Simulation summary

* RbTaSBr4 (C2), neutral Rb interstitial, 28-atom cell, from the pure elements: r2SCAN+D3(BJ) E_form -1.0 eV
* tetragonal Ca₂Au₄AgGa₃ (P4̄m2, tetragonal), Gaᵢ⁰, 30-atom cell, chemical potentials of the pure elements: optPBE-vdW (remark: doubtful: it includes the strain energy of another functional's geometry) E_form 0.9 eV
* trigonal Hf₄S₃Se₃Te₂ (P3m1, trigonal), v_{Hf}⁰ (site 3 of 4), 36-atom cell, chemical potentials of the pure elements: rev-vdW-DF2 E_form 4.3 eV
* Rb2TlInO4 (P2/m), neutral In vacancy, 32-atom cell, from the pure elements: PET-OMat-S+D3(BJ) (machine-learned potential) E_form 8.3 eV